Computed values

Task: estimate the MS1 result for indium-site lutetium (Lu_In) in φ-AgIn2 in #140 (site fraction 1/16).
Answer: electronic density of states near the Fermi level (within about 0.4 eV) 0.376 states/eV per atom

Q: What does HSE06 hybrid DFT give for triclinic Ni3AuSn2Bi in #1?
A: The electronic density of states near the Fermi level (within about 0.4 eV) is 0.350 states/eV per atom.

Task: estimate the r2SCAN+D3(BJ) result for P substituting for Se in 1T-VSe2 in P-3m1 (1 in 18).
Answer: electronic density of states near the Fermi level (within about 0.4 eV) 0.509 states/eV per atom, spin polarization near the Fermi level 67.56 %, total magnetic moment per cell 8.918 Bohr magnetons and largest on-site spin moment 1.285 Bohr magnetons

Q: What does HSE06 hybrid DFT give for a neutral hafnium vacancy defect (Vac_Hf) (12-fold site) in hexagonal Hf6GaBi2 in #189 (cell size N_atoms = 27)?
A: The electronic density of states near the Fermi level (within about 0.4 eV) is 0.448 states/eV per atom.

Task: estimate the r2SCAN+rVV10 result for a neutral selenium vacancy defect (Vac_Se) (4-fold site) in cubic Co4InSe8 in #216 (cell size N_atoms = 26).
Answer: electronic density of states near the Fermi level (within about 0.4 eV) 0.539 states/eV per atom

Q: What does DFT-LDA give for oxygen-site selenium (Se_O) (site 3 of 3) in orthorhombic CaNb3O6 in #71 (site fraction 1/24)?
A: The electronic density of states near the Fermi level (within about 0.4 eV) is 0.348 states/eV per atom.

Q: What does HSE12 give for a neutral nitrogen vacancy defect (Vac_N) (next to 3 Hf and 3 Zr) in monoclinic Hf3ZrC3N in #8 (cell size N_atoms = 48)?
A: The electronic density of states near the Fermi level (within about 0.4 eV) is 0.126 states/eV per atom.

Task: estimate the OFR2 result for a neutral tin-on-rhodium antisite defect (Sn_Rh) (10-fold site) in tetragonal Rh5Sn7 in #107 (cell size N_atoms = 36).
Answer: electronic density of states near the Fermi level (within about 0.4 eV) 0.356 states/eV per atom

Task: estimate the GGA-PBEsol result for lautite (CuAsS) in Pnma.
Answer: electronic density of states near the Fermi level (within about 0.4 eV) 0.109 states/eV per atom

Task: estimate the HSE06 hybrid DFT result for a neutral hafnium-on-silicon antisite defect (Hf_Si) (site 1 of 8) in monoclinic Hf2TiNbSi8 in #6 (cell size N_atoms = 24).
Answer: electronic density of states near the Fermi level (within about 0.4 eV) 0.302 states/eV per atom

Task: estimate the GGA-PBEsol result for magnesium-site aluminum (Al_Mg) (site 2 of 3) in monoclinic Ba2Mg3Si4 in #12 (16.7% Al doping).
Answer: electronic density of states near the Fermi level (within about 0.4 eV) 0.319 states/eV per atom

Q: What does GGA-PBEsol give for carbon-site sulfur (S_C) in monoclinic dizirconium carbide in #12 (site fraction 1/12)?
A: The electronic density of states near the Fermi level (within about 0.4 eV) is 0.584 states/eV per atom.